C12H12Cu3N8 in P-1 by r2SCAN+rVV10 -> shear modulus 13.6 GPa, Young's modulus 34.0 GPa, Poisson ratio 0.25, density 2.25 g/cm³, hydrostatic bulk modulus 15.4 GPa, universal anisotropy index 7.4
Co3Ir in Cmmm by r²SCAN -> resistivity times mean free path along worst axis 7.08 ×10⁻¹⁶ Ω m², spin polarisation of current 7 %